DFT results

borophosphosilicate glass (Si₂₈B₆P₄O₇₅, B:P:Si = 3:2:14), reaction B-O + H2 → B-H + H-O of one molecule with one B-O bond, at one 1.35 Å bond picked for a low transition state, with the attacked B bonded to 3 O, and the leaving O to 1 B and 1 Si at an angle of 134° to the bond, with the molecule beside it, before it reacts; r²SCAN+rVV10 (remark: the glass is a bond-switching model); distance between the attacked B and the leaving O: 1.35 Å; r(B_attacked–H_mol) for the molecule's attacking atom: 2.64 Å; H(attacking)–H(transferred) distance: 0.75 Å; O···H distance (leaving atom to transferred atom): 3.10 Å